{"compound": "shorted metal-ferroelectric-metal structure of Pca2_1 Hf0.5Zr0.5O2(111) with Ru(0001) as top and bottom electrodes", "system": "6 cation planes thick, ordered alloy, hcp Ru strained to fit the film, abrupt single-domain model, polarization counted from cubic fluorite, with 1/2 O removed for each outermost cation at its top interface, at the top electrode", "method": "RPBE on r²SCAN+rVV10 geometries", "remark": "the same calculation in r2SCAN+rVV10 missed its lab check; includes any change in the interface's bonding", "n-type Schottky barrier for P away from the electrode relative to P toward it [eV]": 0.01}
{"compound": "tetragonal BaTiO3(001) film (space group P4mm) between two short-circuited LaO-terminated LaNiO3(001) electrodes", "system": "17 cation layers, TiO2-terminated, cubic perovskite LaNiO3 strained to match the film, abrupt interfaces, single domain", "method": "r²SCAN+rVV10", "remark": "this method missed its lab check; carriers spilled into the film in r2SCAN+rVV10, so barriers and fields reflect a pinned band edge, not the interface; includes any change in the interface's bonding", "n-type Schottky barrier for P away from the electrode relative to P toward it [eV]": 0.71, "change in electron barrier height on polarisation reversal (away from the electrode minus towards it, rescaled to a thick film) [eV]": 1.34, "effective charge-screening length l_eff [Å]": 0.172}